| crystal | symmetry | case | functional | result |
|---|---|---|---|---|
| Na3Sr3La3O2F16 | P1 | close pair | HSE06 | unit-cell parameter a 7.197 angstrom; b 7.394 angstrom; lattice parameter c 7.488 angstrom; minimum O–O separation 1.477 angstrom |
| KAlSiO$_{4}$ | I$\bar{4}$, #82 | Pb substitutional on Al, 1 in 4 | HSE06 | calculated width of the largest electronic gap close to E$_{F}$ 3.265 eV; calculated ε(lowest unoccupied) − ε(highest occupied) 1.457 eV; total spin magnetic moment of the cell 1 Bohr magnetons; highest spin magnetic moment among all atomic sites 0.237 Bohr magnetons |